Computed values

Calculations on HfSiO4 in F-43m, no. 216 (-3.6% axial strain along [111] at fixed cross-section) with PBEsol yield a strain energy E_s of 14.51 meV/atom and a tension-positive uniaxial stress of -5.341 GPa.

Calculations on SiGe in P3m1 (+1.5% uniaxial strain along [0001]) with SCAN yield a strain energy E_s of 3.249 meV/atom and a tension-positive uniaxial stress of 2.910 GPa.

Calculations on PdNi in R-3m, no. 166 (biaxially strained by +1.5% in the (0001) plane, cell otherwise fixed) with MEAM (force field) yield a strain energy E_s of 7.562 meV/atom and an average in-plane stress (tensile positive) of 5.852 GPa.

Calculations on B3 AlAs (uniaxially strained by +1.2% along [001]) with GFN1-xTB (tight binding) yield a strain energy E_s of 0.466 meV/atom and a tension-positive uniaxial stress of 0.602 GPa.

With SevenNet-l3i5 (machine-learned potential), we obtain for In2GeSiO7 in Cm, no. 8 (biaxially strained by +2.4% in the (010) plane, cell otherwise fixed) a strain energy E_s of 13.70 meV/atom and an average in-plane stress (tensile positive) of 6.793 GPa.

With PBE, we obtain for CsCdClI2 in Pmmm, no. 47 ((010)-plane biaxial strain: -1%) a strain energy E_s of 0.973 meV/atom and an average in-plane stress (tensile positive) of -0.337 GPa.

Calculations on ordered W0.75Mo0.25O3 in P4mm, no. 99 ((001)-plane biaxial strain: -1.5%) with PET-MAD-S 1.6 (machine-learned potential) yield a strain energy E_s of 7.365 meV/atom and an average in-plane stress (tensile positive) of -5.608 GPa.

Calculations on W3MoS3Se5 in P3m1, no. 156 ((0001)-plane biaxial strain: -2.4%) with PBE+D3(BJ) yield a strain energy E_s of 18.62 meV/atom and an average in-plane stress (tensile positive) of -6.725 GPa.

Calculations on anti-CdCl2-type Cs2O (biaxially strained by +2% in the (0001) plane, cell otherwise fixed) with PET-OMat-S (machine-learned potential) yield a strain energy E_s of 2.164 meV/atom and an average in-plane stress (tensile positive) of 0.486 GPa.

Calculations on ordered AlP0.5As0.5 in P3m1, no. 156 ((0001)-plane biaxial strain: +2.4%) with r2SCAN+D3(BJ) yield a strain energy E_s of 14.37 meV/atom and an average in-plane stress (tensile positive) of 4.315 GPa.

With PBE, we obtain for ZrSi3O8 in P3, no. 143 (uniaxially strained by +1.6% along [0001]) a strain energy E_s of 1.931 meV/atom and a tension-positive uniaxial stress of 2.142 GPa.

With PET-OMat-S (machine-learned potential), we obtain for In2GaAlSb4 in R3m, no. 160 ((0001)-plane biaxial strain: +2%) a strain energy E_s of 6.965 meV/atom and an average in-plane stress (tensile positive) of 1.627 GPa.

Calculations on ordered W0.75Mo0.25S2 in P-6m2, no. 187 ((0001)-plane biaxial strain: -3%) with PBE+D3(BJ) yield a strain energy E_s of 31.56 meV/atom and an average in-plane stress (tensile positive) of -10.05 GPa.

Calculations on Cs2PbSnBr6 in P4/mmm (+3.6% uniaxial strain along [100]) with CHGNet 0.3.0 (machine-learned potential) yield a strain energy E_s of 2.536 meV/atom and a tension-positive uniaxial stress of 0.475 GPa.

With MACE-MPA-0 (machine-learned potential), we obtain for a sheet of VSe2 (uniaxial Δa/a_0 = -1.5%, with a the shortest lattice vector) a strain energy E_s of 1.330 meV/atom and an in-plane uniaxial stress (+ tensile, − compressive) of -0.878 N/m.

With PBE, we obtain for ordered Ge0.5Si0.5O2 in C2, no. 5 ((010)-plane biaxial strain: +1%) a strain energy E_s of 0.712 meV/atom and an average in-plane stress (tensile positive) of 0.919 GPa.

Calculations on PbCdGeS4 in I-4, no. 82 ((001)-plane biaxial strain: +2.4%) with PET-OMat-S (machine-learned potential) yield a strain energy E_s of 2.540 meV/atom and an average in-plane stress (tensile positive) of 0.641 GPa.

With PBE, we obtain for a sheet of InGa5Te5Se (isotropic in-plane strain of +1.5%) a strain energy E_s of 2.578 meV/atom and an average in-plane stress (tensile positive) of 0.726 N/m.

With SevenNet-0 (machine-learned potential), we obtain for Ag11CuSn4 in Pm, no. 6 ((001)-plane biaxial strain: -2%) a strain energy E_s of 2.555 meV/atom and an average in-plane stress (tensile positive) of -1.029 GPa.

Calculations on In6AsSb5 in P3m1, no. 156 ((0001)-plane biaxial strain: +2%) with PBEsol+D3(BJ) yield a strain energy E_s of 7.206 meV/atom and an average in-plane stress (tensile positive) of 1.726 GPa.

Calculations on Ga4Te2SeS in P3m1 (-2.4% biaxial strain in the (0001) plane) with PBE+D3(BJ) yield a strain energy E_s of 9.383 meV/atom and an average in-plane stress (tensile positive) of -2.482 GPa.

With vdW-DF, we obtain for AgO4I in I-42m (-1% biaxial strain in the (001) plane) a strain energy E_s of 0.612 meV/atom and an average in-plane stress (tensile positive) of -0.596 GPa.

With WC, we obtain for Mn3Pt in P6_3/mmc, no. 194 (uniaxially strained by +4.5% along [1-100]) (remark: doubtful: it includes the strain energy of another functional's geometry) a strain energy E_s of 14.68 meV/atom.

Calculations on HgZnAl6 in P4/mmm (-2.4% biaxial strain in the (110) plane) with PET-OMat-S (machine-learned potential) yield a strain energy E_s of 2.672 meV/atom and an average in-plane stress (tensile positive) of -1.106 GPa.